When the oxygen-vacancy–chlorine complex near the interface of o-HfO2(100) grown on a-SiO2 (at a depth of 0.3 Å in orthorhombic HfO2, measured from interface 1) is calculated with hybrid DFT (HSE06) (remark: one site in one model; a metastable level; includes a wider rearrangement of the stack; this method missed its lab check), the CTL (+2/+1) relative to the o-HfO2 VBM is 0.71 eV, the CTL (+1/0) relative to the o-HfO2 VBM is 5.20 eV and the CTL (0/-1) relative to the o-HfO2 VBM is 3.60 eV. We ran hybrid DFT (HSE06) on interstitial H near the orthorhombic HfO2(100)/amorphous Al2O3 interface (interface 2, 6.3 Å deep in orthorhombic HfO2, binds 1 O when in charge state +1 and 2 Hf when in charge state -1) (remark: one site in one model; a metastable level; the H stays a proton, with its electrons on the stack's own atoms; this method missed its lab check) and found that its CTL (0/-1) relative to the o-HfO2 VBM is 2.37 eV, its thermodynamic (0/-1) charge-state transition level below the CB minimum of orthorhombic-phase HfO2 is 3.66 eV, its Fermi level above the amorphous Al2O3 VBM at which charge states 0 and -1 have equal formation energy is 1.80 eV and its energy from the 0/-1 transition level up to the amorphous Al2O3 CBM is 3.64 eV.